Formula & System & Theory & Height of Rh above the clean surface's top atoms [Å] & Displacement of Rh from the lattice site [Å] & Distance from Rh to the nearest Al [Å] & Distance from Rh to the nearest Ti [Å] & Bader charge of Rh [e] & Largest displacement of a host atom [Å] \\
\hline
Al-terminated Al$_{3}$Ti(110) surface with one Al atom at 4.0 Å depth replaced by Rh & Rh displaced from the lattice site after relaxation & rev-vdW-DF2 & -3.92 & 0.84 & 2.45 & 2.77 & -2.82 & 0.19 \\